Relaxed structures from a DFT study of one H atom on free-standing graphene with a single C vacancy whose 3 rim atoms are replaced by N

They can include metastable forms, forms that only their symmetry keeps from distorting, and reference structures, such as a clean host or a free molecule. Many lattices were held, and may come from another functional. Learned potentials proposed many of the starting structures, and made any amorphous part.

A sheet (68 C, 1 H and 3 N atoms), relaxed in r2SCAN+rVV10:
72
Lattice="14.7365 0 0 -7.3683 12.7622 0 0 0 14" pbc="T T F"
C 4.913 0 0.014
C 7.372 0.005 0.019
C 9.83 0.008 0.023
C 2.407 1.39 0.015
C 4.897 1.415 0.015
C 7.369 1.422 0.019
C 9.839 1.423 0.023
C 12.323 1.409 0.025
N -0.012 1.496 0.024
C 1.171 2.136 0.019
C 3.645 2.105 0.015
C 6.131 2.126 0.017
C 8.603 2.131 0.02
C 11.083 2.118 0.023
C -1.175 2.155 0.024
C 3.673 3.535 0.016
C 6.138 3.545 0.017
C 8.599 3.547 0.019
C 11.062 3.543 0.021
C -1.222 3.572 0.02
C 1.224 3.558 0.018
C 4.906 4.248 0.016
C -2.453 4.265 0.02
C 0.004 4.274 0.019
C 2.456 4.256 0.017
C 7.368 4.255 0.018
C 9.831 4.253 0.019
C -2.452 5.679 0.018
C 0.006 5.689 0.018
C 2.461 5.676 0.018
C 4.915 5.672 0.017
C 7.371 5.675 0.017
C 9.828 5.675 0.017
C -3.68 6.384 0.017
C -1.222 6.389 0.017
C 1.236 6.39 0.018
C 3.689 6.384 0.018
C 6.146 6.387 0.017
C 8.597 6.389 0.017
C -3.676 7.8 0.015
C -1.219 7.805 0.017
C 1.238 7.806 0.019
C 3.692 7.803 0.019
C 6.151 7.811 0.018
C 8.599 7.81 0.015
C -4.903 8.507 0.014
C -2.447 8.511 0.015
C 0.009 8.515 0.018
C 2.465 8.513 0.02
C 4.921 8.511 0.019
C 7.375 8.54 0.016
C -4.887 9.919 0.013
C -2.439 9.924 0.015
C 0.01 9.932 0.019
C 2.462 9.931 0.022
C 4.914 9.927 0.021
C 7.381 9.969 0.016
C -3.666 10.63 0.013
C -1.217 10.639 0.017
C 1.236 10.643 0.021
C 3.687 10.638 0.023
C -6.091 10.669 0.013
C 6.129 10.652 0.02
N -6.08 12.005 0.013
C -3.676 12.044 0.013
N 6.07 12.014 0.022
C -1.223 12.057 0.017
C 1.234 12.059 0.022
C 3.685 12.055 0.025
H 6.987 12.544 0.023
C -4.934 12.71 0.013
C 4.921 12.746 0.025
